Task: estimate the rev-vdW-DF2 result for an atom of fluorine bound to the aluminum-terminated (110) face of Al3Ta already covered with 2.9 iodine atoms per square nanometer (in-plane cell area 1.4 nm²) (remark: this method missed its lab check on clean surfaces).
Answer: adsorption energy (negative if bound) -5.42 eV and change in adsorption energy from the clean surface (positive if weaker) 0.17 eV

Q: What does r2SCAN+rVV10//rev-vdW-DF2 give for IrH(CO)4 on O-precovered Ir(111) (7.4 O/nm²) (in-plane cell area 1.61 nm²) (remark: the same calculation in rev-vdW-DF2 missed its lab check on clean surfaces; an adsorbed state may be short-lived)?
A: The adsorption energy (negative if bound) is -2.47 eV.

Task: estimate the RPBE//rev-vdW-DF2 result for atomic Cl adsorbed on Si-terminated Mo3Si(110) precovered with 17.7 F per nm² (1.35 nm² cell) (remark: the same calculation in rev-vdW-DF2 missed its lab check on clean surfaces; the surface itself rearranges; the layer rearranges into a higher form than its reference, and a lower one may exist).
Answer: adsorption energy (negative if bound) -1.66 eV and change in adsorption energy from the clean surface (positive if weaker) 1.21 eV

Q: What does RPBE//rev-vdW-DF2 give for AlI3* on Al/Co-terminated CoAl(110) precovered with 3.3 I*/nm² (in-plane cell area 0.91 nm²) (remark: the same calculation in rev-vdW-DF2 missed its lab check on clean surfaces)?
A: The adsorption energy (negative if bound) is -0.91 eV.

Q: What does RPBE//rev-vdW-DF2 give for AlCl2I adsorbed on the (100) facet of NiAl with Al as the terminating layer (remark: the same calculation in rev-vdW-DF2 missed its lab check; some starts fell apart, so it may be short-lived)?
A: The adsorption energy (negative if bound) is -1.98 eV and the formation energy (against Al(s), HCl(g), HI(g) and H2(g)) is -4.79 eV.

Q: What does rev-vdW-DF2//r2SCAN+rVV10 give for EtOH adsorbed on amorphous Si3N4 with 4.3 F and 4.3 NH per nm² (associative (non-dissociative) adsorption at 0.86 nm⁻²) (remark: not checked against measurements; one small patch, and a learned potential made the glass; the surface is metastable, as it has a lower form)?
A: The adsorption energy (negative if bound) is -0.67 eV.

Q: What does RPBE-D3//r2SCAN+rVV10 give for GaMe3 adsorbed on bare anatase TiO2(001) (associative (non-dissociative) adsorption at 0.78 nm⁻²) (remark: not checked against measurements; partly dissociated, with a bond stretched by over 18%; the real surface's reconstruction is left out; the surface is metastable, as it has a lower form; a bond of the surface opens)?
A: The adsorption energy (negative if bound) is -1.45 eV.

Q: What does rev-vdW-DF2 give for Hhfac adsorbed on Al/Cu-terminated θ-CuAl2(101) (Hhfac: hexafluoroacetylacetone (enol)) (remark: this method missed its lab check)?
A: The adsorption energy (negative if bound) is -1.86 eV and the formation energy (against H2O(g), CH4(g), HF(g) and H2(g)) is 7.89 eV.

Task: estimate the r2SCAN+rVV10//rev-vdW-DF2 result for Rh(acac)(cod) adsorbed on Rh(211) precovered with 11.2 B per nm² (1.78 nm² cell, acac: acetylacetonate, cod: 1,5-cyclooctadiene) (remark: the same calculation in rev-vdW-DF2 missed its lab check on clean surfaces; the surface itself rearranges; the slab's lower magnetic state isn't used).
Answer: adsorption energy (negative if bound) -3.56 eV

Task: estimate the rev-vdW-DF2//r2SCAN+rVV10 result for O3 adsorbed on bare 4H-SiC(11-20) (associative (non-dissociative) adsorption at 0.93 nm⁻²) (remark: the same calculation in r2SCAN+rVV10 missed its lab check; at best metastable, as a reacted form is lower in r2SCAN+rVV10).
Answer: adsorption energy (negative if bound) -4.21 eV

Task: estimate the optB88-vdW//rev-vdW-DF2 result for atomic I adsorbed on Ru(0001) precovered with 6.9 CH3 per nm² (1.02 nm² cell) (remark: the same calculation in rev-vdW-DF2 missed its lab check on clean surfaces).
Answer: adsorption energy (negative if bound) -3.16 eV and change in adsorption energy from the clean surface (positive if weaker) 0.45 eV

Task: estimate the rev-vdW-DF2//r2SCAN+rVV10 result for SiMeCl3 adsorbed on bare monoclinic ZrO2(-111) (associative (non-dissociative) adsorption at 0.75 nm⁻²) (remark: not checked against measurements; at best metastable, as a reacted form is lower in r2SCAN+rVV10).
Answer: adsorption energy (negative if bound) -1.18 eV

Task: estimate the RPBE//rev-vdW-DF2 result for the SiH3N(CH3)2 adsorbate on the Si termination of TiSi2(111) (C54 structure) with an existing titanium adlayer of 17.6 atoms nm⁻² (in-plane cell area 1.36 nm²) (remark: the same calculation in rev-vdW-DF2 missed its lab check on clean surfaces; the program warned about an electronic state; an adsorbed state may be short-lived; it may split as it lands).
Answer: adsorption energy (negative if bound) -1.52 eV

Task: estimate the RPBE-D3//r2SCAN+rVV10 result for Ru(EtCp)2 adsorbed on bare hexagonal La2O3(0001) (associative (non-dissociative) adsorption at 0.83 nm⁻²) (remark: not checked against measurements).
Answer: adsorption energy (negative if bound) -0.96 eV

Q: What does rev-vdW-DF2//r2SCAN+rVV10 give for Cl2 on the GaN(0001) surface with 3/4 ML NH2 and 1/4 ML NH3 on the top Ga atoms (associative (non-dissociative) adsorption at 0.95 nm⁻²) (remark: not checked against measurements; the slab has an unscreened polarization field)?
A: The adsorption energy (negative if bound) is -0.59 eV.

Task: estimate the ωB97M-V//r2SCAN+rVV10 result for SiHCl3 on the bare InP(110) surface (associative (non-dissociative) adsorption at 0.68 nm⁻²) (remark: the same calculation in r2SCAN+rVV10 missed its lab check; at best metastable, as a reacted form is lower in r2SCAN+rVV10).
Answer: adsorption energy (negative if bound) -0.55 eV

Q: What does optB88-vdW//rev-vdW-DF2 give for Al(C2H5)3 adsorbed on Al-terminated γ-TiAl(110) precovered with 8.8 CH3 per nm² (1.37 nm² cell) (remark: the same calculation in rev-vdW-DF2 missed its lab check on clean surfaces; the surface itself rearranges; the layer has a lower arrangement that the search missed; the search may have missed a lower arrangement of the layer; may include a further rebuilding of the surface; the layer is metastable)?
A: The adsorption energy (negative if bound) is -0.84 eV.

Task: estimate the optB88-vdW//rev-vdW-DF2 result for SiCl4 adsorbed on Si-terminated PtSi(011) (axes b < a < c) precovered with 3.8 CH2CHCH2 per nm² (in-plane cell area 1.58 nm²) (remark: the same calculation in rev-vdW-DF2 missed its lab check on clean surfaces).
Answer: adsorption energy (negative if bound) -0.68 eV and change in adsorption energy from the clean surface (positive if weaker) -0.17 eV

Task: estimate the rev-vdW-DF2//r2SCAN+rVV10 result for InMe3 adsorbed on Si(100)-(2×1), with one Br on each dimer atom (associative (non-dissociative) adsorption at 0.85 nm⁻²) (remark: not checked against measurements; at best metastable, as a reacted form is lower in r2SCAN+rVV10).
Answer: adsorption energy (negative if bound) -0.40 eV

Task: estimate the optB88-vdW//rev-vdW-DF2 result for SiCl4 on Si-terminated CoSi2(111) with 16.1 preadsorbed Si atoms per nm² (in-plane cell area 1.12 nm²) (remark: the same calculation in rev-vdW-DF2 missed its lab check on clean surfaces).
Answer: adsorption energy (negative if bound) -0.48 eV and change in adsorption energy from the clean surface (positive if weaker) 0.03 eV

Task: estimate the rev-vdW-DF2 result for SiH2Cl2 adsorbed on Si-terminated tetragonal WSi2(112) precovered with 8.0 Cl per nm² (1.24 nm² cell) (remark: this method missed its lab check on clean surfaces; the surface itself rearranges; the layer rearranges into a lower form than its reference; the layer has a lower arrangement that the search missed; may include a further rebuilding of the surface).
Answer: adsorption energy (negative if bound) -0.33 eV and change in adsorption energy from the clean surface (positive if weaker) 0.05 eV

Task: estimate the optB88-vdW//rev-vdW-DF2 result for CH3 adsorbed on Al-terminated Al3Ti(110) precovered with 10.0 Cl per nm² (in-plane cell area 1.4 nm²) (remark: the same calculation in rev-vdW-DF2 missed its lab check on clean surfaces; the surface itself rearranges; the layer rearranges into a lower form than its reference; an adsorbed state may be short-lived; may include a further rebuilding of the surface).
Answer: adsorption energy (negative if bound) -1.32 eV and change in adsorption energy from the clean surface (positive if weaker) 0.63 eV

Q: What does rev-vdW-DF2//r2SCAN+rVV10 give for hexafluoroacetylacetone (enol) adsorbed on a free monolayer of WS2 (coverage 0.72 per nm², intact) (remark: not checked against measurements)?
A: The adsorption energy (negative if bound) is -0.50 eV.

Task: estimate the rev-vdW-DF2//r2SCAN+rVV10 result for N2O adsorbed on α-cristobalite SiO2(101) with 4.9 F per nm² (associative (non-dissociative) adsorption at 0.61 nm⁻²) (remark: not checked against measurements).
Answer: adsorption energy (negative if bound) -0.17 eV